Q: What does GGA-PBEsol give for vanadium substituting for Ti (site 3 of 3) in Ti$_{3}$Ta$_{2}$NbRu$_{6}$ in Fmm2, No. 42 (site fraction 1/6)?
A: The ΔE$_{sub}$ is 1.23 eV.

Task: estimate the r²SCAN result for Cd substituting for Mg in Mg$_{2}$Cu$_{3}$Ge in P6$_{3}$/mmc, No. 194 (site fraction 1/12).
Answer: ΔE$_{sub}$ 0.58 eV

Q: What does PET-OMat-S (machine-learned potential) give for Al substituting for Si in Hf$_{2}$TiSiO$_{8}$ in I$\bar{4}$m2, No. 119 (site fraction 1/4)?
A: The ΔE$_{sub}$ is 1.35 eV.

Q: What does PET-OMAD-S (machine-learned potential) give for As substituting for S (site 1 of 2) in Pb$_{5}$S$_{2}$SeTe$_{2}$ in C2, No. 5 (site fraction 1/6)?
A: The ΔE$_{sub}$ is 1.17 eV.

Task: estimate the GGA-PBEsol result for vanadium substituting for Al in B20 PtAl (site fraction 1/32).
Answer: ΔE$_{sub}$ 1.71 eV

Q: What does LDA give for Sb substituting for Sn in Ca$_{6}$Sn$_{2}$NF in I4/mmm, No. 139 (site fraction 1/6) (remark: doubtful: it includes the strain energy of another functional's geometry)?
A: The ΔE$_{sub}$ is -0.26 eV.

Q: What does OFR2 give for a C-for-B substitution (C_B) in ZnPt9La3B2 in P-3m1 (site fraction 1/4) (remark: doubtful: it includes the strain energy of another functional's geometry)?
A: The ΔE$_{sub}$ is 1.98 eV.

Task: estimate the SevenNet-l3i5 (machine-learned potential) result for Cr substituting for Nb in Nb3Ir in Pm-3n (1 in 24).
Answer: ΔE$_{sub}$ 0.73 eV